Computed values

[r²SCAN] Y3ScO6 [Cmc21] (remark: without LO-TO splitting): top zone-centre optical mode = 651 1/cm
[r²SCAN] Zr5Ge3 [#193] (remark: without LO-TO splitting): top zone-centre optical mode = 298 1/cm
[r²SCAN+rVV10] KHCO3 [P21/c] (remark: without LO-TO splitting): top zone-centre optical mode = 2980 1/cm
[r²SCAN+U] CrTaF6 [#225] (remark: has imaginary modes; without LO-TO splitting): top zone-centre optical mode = 576 1/cm
[r²SCAN+rVV10] CsHoZnSe3 [#63] (remark: without LO-TO splitting): top zone-centre optical mode = 235 1/cm
[r²SCAN] NaHSO4·H2O [#9] (remark: without LO-TO splitting): top zone-centre optical mode = 3611 1/cm
[r²SCAN] copper germanium sulphide [#36] (remark: without LO-TO splitting): top zone-centre optical mode = 404 1/cm
[r²SCAN] ordered Ga0.25Al0.75N [#8] (remark: without LO-TO splitting): top zone-centre optical mode = 732 1/cm